{"compound": "GeSi5C5Sn", "space_group": "P3m1", "system": "at 10 GPa", "method": "GFN1-xTB (tight binding)", "lowest zone-center optical phonon frequency (negative if imaginary) [cm⁻¹]": 64.65}
{"compound": "In₄PSb₃", "space_group": "R3m", "system": "-1.5% biaxial strain in the (0001) plane", "method": "PBEsol", "lowest zone-center optical phonon frequency (negative if imaginary) [cm⁻¹]": 27.41}
{"compound": "Rb₂Cd₂H₄ClF", "space_group": "I4/mmm", "method": "rVV10", "lowest zone-center optical phonon frequency (negative if imaginary) [cm⁻¹]": -1384}
{"compound": "Ni₄Sn₅Ge₃", "space_group": "P-43m", "method": "r2SCAN", "lowest zone-center optical phonon frequency (negative if imaginary) [cm⁻¹]": 59.07}
{"compound": "Cu₂InBSe₄", "space_group": "I-4", "method": "SG4", "lowest zone-center optical phonon frequency (negative if imaginary) [cm⁻¹]": 52.82}
{"compound": "Hg₂MgSTe₂", "space_group": "Cm", "method": "PET-MAD-S 1.6 (machine-learned potential)", "lowest zone-center optical phonon frequency (negative if imaginary) [cm⁻¹]": 20.44, "lattice thermal conductivity at room temperature, averaged over x, y and z [W/m-K]": 0.770, "average lattice thermal conductivity of the isotopically pure crystal at room temperature [W/m-K]": 0.774}
{"compound": "NaLiZrSe3", "space_group": "C2/m", "system": "-1.6% biaxial strain in the (001) plane", "method": "r2SCAN", "lowest zone-center optical phonon frequency (negative if imaginary) [cm⁻¹]": 65.93}
{"compound": "Au4In7Sb", "space_group": "P-43m", "method": "r2SCAN", "lowest zone-center optical phonon frequency (negative if imaginary) [cm⁻¹]": 48.46}
{"compound": "SrCaY₂Au₄Zn₄", "space_group": "C2/m", "method": "MACE-MPA-0 (machine-learned potential)", "lowest zone-center optical phonon frequency (negative if imaginary) [cm⁻¹]": 40.89}
{"compound": "CdO", "space_group": "R3m", "method": "PBEsol", "lowest zone-center optical phonon frequency (negative if imaginary) [cm⁻¹]": 41.55, "lattice thermal conductivity at room temperature, averaged over x, y and z [W/m-K]": 11.43, "in-plane (⊥ c) lattice thermal conductivity at room temperature [W/m-K]": 11.37, "κL along the c axis at room temperature [W/m-K]": 11.55, "average lattice thermal conductivity of the isotopically pure crystal at room temperature [W/m-K]": 11.86}
{"compound": "HfZrS₂Te₂", "space_group": "P-3m1", "method": "r²SCAN+rVV10", "lowest zone-center optical phonon frequency (negative if imaginary) [cm⁻¹]": 25.42}
{"compound": "RbAuF₆", "space_group": "R-3m", "system": "on the lattice of CsAuF6", "method": "HSE06", "lowest zone-center optical phonon frequency (negative if imaginary) [cm⁻¹]": 15.26}
{"compound": "Hf₂N₂Se", "space_group": "P-3m1", "method": "PBEsol", "lowest zone-center optical phonon frequency (negative if imaginary) [cm⁻¹]": 117.2, "average high-frequency dielectric constant": 9.833, "lattice thermal conductivity at room temperature, averaged over x, y and z [W/m-K]": 16.32, "in-plane (⊥ c) lattice thermal conductivity at room temperature [W/m-K]": 20.32, "κL along the c axis at room temperature [W/m-K]": 8.322, "average lattice thermal conductivity of the isotopically pure crystal at room temperature [W/m-K]": 17.90}
{"compound": "NbPt", "space_group": "Pmma", "system": "+1.6% uniaxial strain along [001]", "method": "PBEsol", "lowest zone-center optical phonon frequency (negative if imaginary) [cm⁻¹]": 93.04}
{"compound": "MgHgZnS3", "space_group": "Cm", "method": "PBEsol", "lowest zone-center optical phonon frequency (negative if imaginary) [cm⁻¹]": 43.20}
{"compound": "WMo₂S₄Te₂", "space_group": "Cm", "system": "+2% uniaxial strain along [010], other dimensions held", "method": "r²SCAN+D3(BJ)", "lowest zone-center optical phonon frequency (negative if imaginary) [cm⁻¹]": 89.45}
{"compound": "Na2LaBiTeS3", "space_group": "Pm", "system": "+0.5% uniaxial strain along [001]", "method": "r2SCAN", "lowest zone-center optical phonon frequency (negative if imaginary) [cm⁻¹]": 49.45, "average high-frequency dielectric constant": 6.716, "directionally averaged long-wavelength refractive index": 2.592}
{"compound": "ZrBiSe", "space_group": "Immm", "system": "on the lattice of ZrSbSe", "method": "PBEsol", "lowest zone-center optical phonon frequency (negative if imaginary) [cm⁻¹]": 49.50}
{"compound": "YSi2", "space_group": "P6/mmm", "system": "+1.6% uniaxial strain along [0001], other dimensions held", "method": "LDA", "lowest zone-center optical phonon frequency (negative if imaginary) [cm⁻¹]": 115.0}
{"compound": "Ca₂SnTe₃", "space_group": "Immm", "system": "-1% uniaxial strain along [010]", "method": "PBEsol", "lowest zone-center optical phonon frequency (negative if imaginary) [cm⁻¹]": 52.75}
{"compound": "Ti2Pt2Ni2InAl", "space_group": "P-4m2", "system": "at 6 GPa", "method": "r2SCAN", "lowest zone-center optical phonon frequency (negative if imaginary) [cm⁻¹]": 74.01}
{"compound": "InGa₃Al₄N₈", "space_group": "P3m1", "method": "PBEsol", "lowest zone-center optical phonon frequency (negative if imaginary) [cm⁻¹]": 56.87, "lattice thermal conductivity at room temperature, averaged over x, y and z [W/m-K]": 92.27, "in-plane (⊥ c) lattice thermal conductivity at room temperature [W/m-K]": 119.9, "κL along the c axis at room temperature [W/m-K]": 37.04, "average lattice thermal conductivity of the isotopically pure crystal at room temperature [W/m-K]": 96.46}
{"compound": "SnC2N2S2", "space_group": "P-1", "method": "rVV10", "lowest zone-center optical phonon frequency (negative if imaginary) [cm⁻¹]": 39.79}
{"compound": "YAg5", "space_group": "F-43m", "method": "HISS", "lowest zone-center optical phonon frequency (negative if imaginary) [cm⁻¹]": 43.83}